Task: estimate the GGA-PBE result for an atomically thin sheet of InS (-0.75% uniaxial strain in its plane, at right angles to a shortest lattice vector).
Answer: average distance from each atom to its closest neighbor 2.546 Å, thickness t measured between outermost atomic centres 5.194 Å, distance from sulfur to the closest atom in its first coordination shell 2.546 Å, d_max from S to its first coordination shell 2.550 Å and lateral strain ε_lat (in-plane) 0.221 %